Computed values

Crystal, Symmetry, Case, Theory, Remark, Work function [eV], experiment
(001) cubic SnTe₂ surface, Pa3̄, 11.2 Å film, DFT-PBEsol, doubtful, 4.12, -
NiH, -, "(001) film, about 7 Å thick, with V for the outermost Ni", DFT-PBE, -, 4.12, -
(112̄0) AlB2-type TiB₂ surface, P6/mmm, 7.5 Å film, DFT-r2SCAN, -, 4.65, TiB2 (P6/mmm): work function = 4.1 eV (298 K)
(101̄0) hexagonal MoN surface, P6₃/mmc, 4.9 Å film, DFT-PBEsol, -, 4.56, MoN (phase not stated): work function = 5.33 eV (capacitor top electrode material)
(100) monoclinic Pd₂Ni₃ surface, C2/m, 7.3 Å film, DFT-PBEsol, -, 5.02, -
(110) tetragonal TiAg surface, P4/nmm, 8.0 Å film, DFT (LDA), -, 4.28, -
Sc2Ni2Sn, P4/mbm, "(100) surface, 10.5 Å film", DFT-r2SCAN, -, 3.18, -
(110) tetragonal VWGe₂Si₂ surface, P4/mmm, 6.8 Å film, DFT-r2SCAN, -, 4.26, -
(110) tetragonal YAgIn surface, I4mm, 9.9 Å film, DFT-PBE, -, 3.51, -
(110) CuAu-type LiBi surface, -, 18.8 Å film, DFT-r2SCAN, "doubtful: the k-mesh, or the interpolation on it, may be too coarse", 3.86, -
(100) orthorhombic NiIrSi₂ surface, Pmn2₁, 6.9 Å film, DFT-r2SCAN, -, 4.95, -
(110) cubic LiMg₂Ag surface, Fm3̄m, 9.4 Å film, DFT-PBEsol, -, 3.93, -